DFT results

At the hybrid DFT (HSE06) level, a neutral H interstitial in Ti2V8GeSi5 [P1] (32-atom cell, from the pure elements) (remark: doubtful: it includes the strain energy of another functional's geometry) shows a defect formation enthalpy ΔHf of -0.37 eV. According to DFT (r2SCAN), a Se-on-Te substitution in titanium telluride (Ti3Te) [P1] (1 in 8) has an electronic DOS in a window of about ±0.4 eV centered on the Fermi energy of 0.805 states/eV per atom. According to vdW-DF-cx, a P-on-Ge substitution (site 5 of 5) in Ge13Si [R3] (1 in 52) has a computed electronic gap between occupied and empty levels of 0.000 eV. At the MS-B86bl level, a neutral P-on-Sb antisite in Al7P4Sb3 [R3] (42-atom cell, from the pure elements) (remark: doubtful: it includes the strain energy of another functional's geometry) shows a defect formation enthalpy ΔHf of -1.03 eV. According to hybrid DFT (HSE06), a neutral Ca vacancy in Ca3TaNb3N8 [R-3m] (30-atom cell) has an electronic DOS in a window of about ±0.4 eV centered on the Fermi energy of 0.183 states/eV per atom. At the DFT (PBEsol) level, a thin film exposing the (110) face of Ba-Sr-Zn compound Ba2SrZn (about 8 Å thick, with Rb for the outermost Ba) shows a computed bandgap energy of 0.00 eV. At the MACE-MPA-0 (machine-learned potential) level, calcium magnesium titanium oxide (CaMg3Ti4O12) [Pm] shows an E_f of -3.08 eV/atom. According to PET-OMat-S (machine-learned potential), ordered Mg0.2Zn0.8Se [I-4] has a volume of 24.3 Å³ per atom. At the hybrid DFT (HSE06) level, the (11-20) surface plane of Ba-Sr-Mg-In compound BaSr2Mg2In2 [R-3m] (5.2 Å film) (remark: doubtful: it includes the strain energy of another functional's geometry) shows a surface energy per unit area of 0.52 J m-2. At the DFT (PBEsol) level, the (10-10) surface plane of calcium vanadium germanide (CaVGe3) [P6_3/mmc] (10.6 Å film) shows a vacuum work function of 4.10 eV. According to rev-vdW-DF2, the (0001) surface of La2Pd6P [R-3m] (5.7 Å film) has an electronic DOS in a window of about ±0.2 eV centered on the Fermi energy of 0.510 states/eV per atom. At the hybrid DFT (HSE06) level, Tl substituting for In in Ti2MnIn [P4/mmm] (1 in 8) shows an electronic DOS in a window of about ±0.4 eV centered on the Fermi energy of 0.370 states/eV per atom. At the r2SCAN+SOC level, the Sr-Pd-Zn-Al compound Sr2Pd3ZnAl4 [P-4m2] shows an electronic DOS in a window of about ±0.4 eV centered on the Fermi energy of 0.515 states/eV per atom. At the HSE12 level, a neutral In-on-Ga antisite in CaIn2Ga2 [I4/mmm] (25-atom cell) shows an electronic DOS in a window of about ±0.4 eV centered on the Fermi energy of 0.217 states/eV per atom. At the DFT (PBEsol) level, the Sr-Ag-Au-Bi compound Sr4AgAu3Bi4 [P-43m] shows a K0 of 50 GPa. Experiment gives undoped ZnO (P63mc) a band gap of 3.2 eV (bulk). According to r2SCAN+SOC, Se substituting for Zn in wurtzite ZnO [P63mc] (1 in 18) has a computed maximum bandgap in the neighbourhood of the Fermi energy of 0.963 eV and a computed electronic gap between occupied and empty levels of 0.963 eV.